- amorphous In2O3, In atom (bonded to 5 O; 3.70 Å from the defect) at interstitial H (charge +1; as a hydroxyl; nearest metals In at 2.5 Å, In at 2.6 Å, In at 2.6 Å, In at 3.0 Å and In at 3.4 Å): r²SCAN (remark: not checked against measurements; a learned potential made the glass; without the cell's charged background, about 0.2 eV higher per unit of positive charge; with the core hole its sign may differ) initial-state In 1s core-level binding energy shift relative to the In average in the defect-free film 0.41 eV, defect-induced initial-state shift in the In 1s binding energy of the same atom 0.06 eV
- adsorbate-free Mo(110), band of the C-H stretch of CH3 bonded to N (the higher in wavenumber of 2 such; 2 modes per cell) at the reacting site before the step NMe2* → MeN=CH2* + H* (earlier: NMe2 is adsorbed alone), 1.1 nm² per periodic cell: r²SCAN+rVV10 (remark: such values missed their lab check in r2SCAN+rVV10) intensity-weighted centroid of the harmonic frequencies 2980 cm⁻¹, anharmonicity-corrected wavenumber (Morse model) 2827 cm⁻¹, harmonic wavenumber after deuteration (H → D) 2186 cm⁻¹
- amorphous In-Ga oxide (In:Ga = 1:5), Ga atom (bonded to 4 O at 1.80 to 1.89 Å), defect-free, quenched sample 7: r²SCAN (remark: such values missed their lab check; a learned potential made the glass; the sign means little, as η is near 1) C_Q(⁷¹Ga) 16.6 MHz, EFG tensor asymmetry 0.90
- 2-atom Mg cluster on TiN(111) terminated by a complete O layer at the positions of the next N layer, most stable configuration found, no reaction with the surface: r²SCAN+rVV10 (remark: this method missed its lab check; an idealized termination) average adatom–adatom binding energy per atom of the cluster, isolated-adatom reference (positive = attractive) -0.21 eV, dissociation energy for loss of one atom as an isolated adatom -0.41 eV, E_f/atom, referenced to the bulk metal -0.74 eV, Eb = (E_slab + n E_atom − E_cluster/slab)/n 2.56 eV
- Al3Ni2 [P-3m1, no. 164], Ge diffusing by the vacancy mechanism, initial configuration Ge on Ni site plus V(Ni), ground-state pair has Ge shifted to the Al site: optB86b-vdW on r²SCAN geometries (remark: not checked against measurements; the host rearranges differently round the pair and the lone vacancy) impurity–vacancy binding energy (positive if attractive) 0.26 eV
- baddeleyite (zirconium oxide), complex of a Ge atom occupying a Zr lattice site and a N atom occupying an O lattice site, charge 0, spin 1/2, on the O site with 3 Zr at a mean 2.09 Å, about C1 symmetry, nucleus: O with 3 Zr at 2.03 to 2.17 Å, 3.01 Å from the atom with the most spin: HSE06 (remark: this charge is never the stable one) spin-up minus spin-down p occupation in the atom's PAW sphere 0.015 electrons
- AlSc [Pm-3m, no. 221], suspended (111)-oriented film, 0.68 nm in thickness,, 7-atomic-layer slab, Al termination on both surfaces, 300 K, current ∥ [10-1]: RPBE on rescaled r²SCAN geometries (remark: not checked against measurements) G_ball/W (ΔEF = -0.2 eV) 4.39 G₀/nm, G_ball/W (ΔEF = -0.1 eV) 2.66 G₀/nm, G_ball/W (ΔEF = +0.1 eV) 3.25 G₀/nm, G_ball/W (ΔEF = +0.2 eV) 2.46 G₀/nm
- gas-phase reaction Ir2Cl6 → 2 IrCl3: r²SCAN+rVV10//PBE0-D3(BJ) (remark: not checked against measurements; an entropy counts only the lowest spin's states; a ground state's spin is unsure) 298 K dissociation enthalpy 240.7 kJ mol⁻¹
- H3PO4-induced splitting of AlCl2(H2O)-SbH2 (AlSb model cluster) at its Al–Sb bond under aqueous conditions, 1 M etchant, 3 more waters treated explicitly, bond from the metal to the incoming group forms first: B3LYP-D4/C-PCM (remark: this method missed its lab check; the metal has fewer neighbors than in many solids, so may react far more easily than its film; the metal may hold too few waters; ωB97M-V's barriers on metals are below measured ones) G(top) − G(bottom) at 25 °C for the two points that set the ωB97M-V barrier 54.2 kJ mol⁻¹
- an O vacancy with added H and OH near the interface of SiO2 on the polar faces of 4H-SiC, 0.9 Å into the amorphous SiO2 from interface 1, the Si face, (0001), of 4H-SiC against SiO2: r²SCAN (remark: one site in one model; shallow levels aren't counted; a lower structure may be missing) thermodynamically stable charge state with EF at the 4H-SiC valence band maximum 2 e, stable charge q for a Fermi energy at the 4H-SiC conduction-band edge 0.00 e
- reactant complex (RC) of the protolysis Ta(CH3)3Cl2(g) + CH3SH(g) → Ta(CH3S)(CH3)2Cl2(g) + CH4(g), singlet spin state: ωB97M-V//ωB97X-D3(BJ) (remark: not checked against measurements) ΔH_298 with respect to the isolated reactants -24.2 kJ mol⁻¹
- V_O–H pair near the orthorhombic Hf0.5Zr0.5O2(100)/amorphous SiO2 heterointerface, 1.9 Å into the a-SiO2 from interface 1: HSE06 (remark: one site in one model; the passivant doesn't stay bonded at the defect; not checked against measurements) defect passivation reaction energy, H2 molecule chemical-potential reference, exothermic negative, EF at midgap of orthorhombic Hf0.5Zr0.5O2 -1.22 eV